Simulation summary

At the r²SCAN level, the (C(O)–Si(Al)) defect complex in α-Al₂O₃ [R3̄c] (charge -3, C1 symmetry) shows a bond length C-Si (at the defect) of 1.702 Å and a net spin moment of 0 μB.
At the HISS level, interstitial H in amorphous In-Ga-Zn oxide (In:Ga:Zn = 1:2:1) (mean over sites) (remark: a learned potential made the glass; not checked against measurements; leaves out levels buried in the valence band, so may be too shallow; some of its traps are shallow in r2SCAN, and may ionise in a larger cell) shows a filled Kohn-Sham defect level relative to the conduction band minimum (charge -1, as a hydroxyl beside two trapped electrons) of -1.66 eV.